Computed values

At the r²SCAN+rVV10 level, a surface O atom (bonded to Si, and to Sb of the adsorbate; 0.3 Å below the adsorbate-free surface's top heavy atom; one of 2 alike) beside the adsorbed product of the step O-H* + O-Sb(OEt)2* → (O)2Sb(OEt)* + EtOH (earlier: Sb(OEt)3 binds at O-H and loses OEt as EtOH) on amorphous SiO$_{2}$ surface with OH at an areal density of 4.1 nm⁻² (0.69 nm⁻² coverage) (remark: one small patch, and a learned potential made the glass; the surface is metastable, as it has a lower form; the product may have lower forms) shows a d(O–Si) of 1.60 angstrom and an O–Sb bond length to the adsorbate of 1.97 angstrom.